Q: What does PBE give for RuZrPb2O6 in I4mm?
A: The total magnetic moment per atom is 0.2 μB per atom.

Q: What does r2SCAN give for B2 LiPd (biaxially strained by +2% in the (001) plane)?
A: The lowest q = 0 optical phonon frequency ν_opt (minus sign if imaginary) is 360.7 cm⁻¹.

Q: What does MACE-MPA-0 (machine-learned potential) give for TiZrCN in P4/mmm (remark: without LO-TO splitting)?
A: The maximum zone-center phonon frequency (no LO-TO splitting) is 509 cm⁻¹.

Task: estimate the PET-OMAD-S (machine-learned potential) result for HgCd3Te4 in Cm (-1.5% (010) biaxial strain, out-of-plane dimension fixed).
Answer: strain energy per atom 4.473 meV/atom and average of the two in-plane principal stresses (tension taken as positive) -1.437 GPa

Q: What does r2SCAN give for AlGaPSb in Pmm2?
A: The incompressibility is 68 GPa.

Task: estimate the PBEsol result for TlBr in F-43m (on the lattice of TlCl).
Answer: electron band mass 0.62 m₀
Measurements on unstrained TlBr (cubic, Pm-3m) find an electron mass of 0.5 m_e (polaron).

Task: estimate the PBE+D3(BJ) result for ZnSiN2 in P-6m2.
Answer: lattice constant a 3.140 Å, unit-cell parameter c 5.402 Å, density 4.374 g/cm³ and average nearest-neighbour interatomic distance 1.813 Å

Task: estimate the PBEsol result for CrNiSe2 in P-3m1.
Answer: atomic volume 16 Å3/atom

Task: estimate the revPBE result for SnCd4S3Te2 in I4mm (pressurized to 1.5 GPa).
Answer: calculated energy gap 0.0 eV

Task: estimate the PET-OMat-S (machine-learned potential) result for SnHfS4 in P21/c.
Answer: modulus of rigidity (Hill average) 32.91 GPa, Hill Young's modulus EH 83.76 GPa and energy difference ΔE with respect to the R-3m phase -151.0 meV/atom

Q: What does PBEsol give for BAs in F-43m (lattice parameters set to BP values)?
A: The electron band mass is 0.28 m₀.

Task: estimate the r2SCAN result for 1T-GeS2 (remark: doubtful: it includes the strain energy of another functional's geometry).
Answer: formation enthalpy -0.3 eV atom⁻¹
As measured, GeS2 (phase not stated) has a formation enthalpy of -125.4 kJ/mol (298 K).